Q: What does RPBE ΔSCF on r2SCAN+rVV10 geometries give for a C atom (bonded to H and 2 C, and to Ti of the surface; one of 2 alike) of intact adsorbed benzaldehyde on bare, unpassivated (100) TiN (adsorbed at an areal density of 0.86/nm²) (remark: its lab check passed, but had no case like this)?
A: The carbon 1s electron binding energy below the Fermi level after calibration against a single experimental peak is 284.10 eV.

Task: estimate the r²SCAN result for an O atom (bonded to 2 Ga and 1 Zn; 2.80 Å from the defect) at an O vacancy (charge +2; the missing O was bonded to 2 In and 1 Zn; nearest metals In at 2.0 Å, In at 2.1 Å, Zn at 2.3 Å, Ga at 3.1 Å and Zn at 3.2 Å) in underdense amorphous InGaZnO₄ of density 5.24 g/cm³ (remark: such values missed their lab check; a learned potential made the glass; includes a lasting rearrangement of the glass; the sign means little, as η is near 1).
Answer: ¹⁷O NMR quadrupolar coupling parameter C_Q -2.93 MHz and quadrupolar asymmetry parameter ηQ 0.96

Task: estimate the PBEsol result for the band of the rock of CH3 bonded to C (mixed with the rock of CH2 bonded to C and N; the 3rd highest in wavenumber of 3 such; 2 modes per cell) at the reacting site after the step N-H* + Hf(NEtMe)4 → N-Hf(NEtMe)3* + HNEtMe on AlN(10-10), with one NH2 on each top Al and one H on each top N (0.9 nm² cell) (remark: not checked against measurements; the product may have lower forms; rough, from few k-points).
Answer: IR band intensity per simulation cell (sum over both field directions parallel to the surface) 9.8 km/mol

Q: What does transition-state theory on rev-vdW-DF2 with r2SCAN+rVV10's prefactor give for an isolated Au adatom on the clean (010) surface of NiSi (space group Pnma, shortest axis b) (remark: the same calculation in r2SCAN+rVV10 missed its lab check on barriers; the thin slab distorts; the surface is metastable, as it has a lower form)?
A: The jump rate per path along the easiest diffusion direction at 25 °C is 5.4e+09 s⁻¹, the jump rate per path along the easiest diffusion direction at 100 °C is 1.7e+10 s⁻¹ and the jump rate per path along the easiest diffusion direction at 250 °C is 6.2e+10 s⁻¹.

Q: What does PBE0-D3(BJ)//ωB97X-D3(BJ) give for gaseous SnMe(SiH3) (name: methyl(silyl)tin) (remark: not checked against measurements)?
A: The IE_v is 7.91 eV, the IP_ad (cation rearranges during geometry optimization) is 7.08 eV, the VEA is 1.28 eV, the electron affinity E(optimized neutral) − E(optimized anion) is 1.40 eV and the negative-ion vertical detachment energy is 1.45 eV.

Q: What does ωB97M-V/SMD//B3LYP-D4 with no outer waters give for the neutral complex [Sb(C₂H₆O₇P₂)(OH)(H₂O)] in water (seesaw, singlet, ligand bound by 2 phosphoryl O, protonated at alcohol O and phosphoryl O ×2; ligand, in any protonation state: 1-hydroxyethane-1,1-diphosphonate)?
A: The intrinsic atomic orbital partial charge on antimony is 1.72 e, the intrinsic atomic orbital charge on the 1-hydroxyethane-1,1-diphosphonate ligand is -1.41 e, the OH ligand charge (IAO) is -0.45 e, the IAO fragment charge of coordinated H2O is 0.15 e and the IAO partial charge of the most positively charged hydrogen atom is 0.439 e.

Q: What does r2SCAN molecular dynamics give for a recoiling C atom in C (space group Fd3̄m, No. 227) (184-atom simulation box at 0 K, 4 bonded C neighbours, knock-on along [-1 0.19 0] at 47° to the direction towards one of them, C atom 3.5 Å forward along the recoil axis and 0.7 Å off it)?
A: The greatest distance of the primary recoil atom from its original site for an initial kinetic energy of 35.7 eV is 3.14 Å.

Q: What does r2SCAN+rVV10 give for the reaction SiMe3(NMe2) → SiMe3* + NMe2* (dissociative adsorption) on clean ruthenium (0001) surface (slab model with a 1.01 nm² lateral cell)?
A: The zero-point vibrational energy (ZPVE) correction to the adsorption energy of the reactant before it reacts is -0.02 eV and the ΔZPE of reaction (separated reactants → product) is -0.05 eV.

Task: estimate the RPBE result for Al (space group Fm-3m) (in uniaxial strain normal to (110), lateral lattice held) (remark: not checked against measurements; the functionals may not fail in the same way; in r2SCAN an instability sets in before the peak).
Answer: ideal strength under uniaxial strain (first maximum of the true stress) 10.4 GPa and critical engineering strain εc at peak tensile stress 54 %

Task: estimate the collision-limit rate theory on PBE0-D3(BJ)//ωB97X-D3(BJ) result for the gas-phase reaction MoO2Br2 + Si(OSiH3)3 → MoOBr2 + Si(O)(OSiH3)3 (second reactant: a molecular model of an E′ centre, which is a threefold Si with an unpaired electron; surface modeled: silica) (remark: not checked against measurements; no saddle was found, and the real rate may be far lower; the pair has a much lower bound form, so the molecule may stay on the site instead; the pair may be trapped as a complex).
Answer: upper limit to log₁₀ k at 100 °C (high-pressure limit, k in cm³ molecule⁻¹ s⁻¹) -20.7, upper limit to log₁₀ k at 200 °C (high-pressure limit, k in cm³ molecule⁻¹ s⁻¹) -18.0, upper limit to log₁₀ k at 300 °C (high-pressure limit, k in cm³ molecule⁻¹ s⁻¹) -16.3 and upper limit to log₁₀ k at 400 °C (high-pressure limit, k in cm³ molecule⁻¹ s⁻¹) -15.1

Task: estimate the RPBE on r2SCAN+rVV10 geometries result for one Bi atom on suspended single-layer 1H-MoTe₂ containing one Mo vacancy (remark: the same calculation in r2SCAN+rVV10 missed its lab check).
Answer: maximum binding energy over all sites, relative to the free atom (positive = bound) 1.92 eV, ETS (through-sheet penetration, free atom = 0) 0.19 eV, energy at the global minimum site vs. adatom on the pristine sheet -1.92 eV and saddle-point energy for permeation through the sheet, relative to an adatom on the pristine sheet 0.19 eV

Q: What does HSE06 on r2SCAN+rVV10 geometries give for t-Hf₀.₅Zr₀.₅O₂:Y (P42/nmc) with 12.5% Y on the cation sublattice and 3.12% charge-compensating V_O on the O sublattice (polar-phase (001) in-plane lattice, ε∥ = -2%, this phase in its lowest-energy epitaxial orientation, single quasirandom Hf₁₄Zr₁₄Y₄O₆₂ supercell) (remark: not checked against measurements)?
A: The theoretical E_gap (counting any defect levels) is 5.52 eV.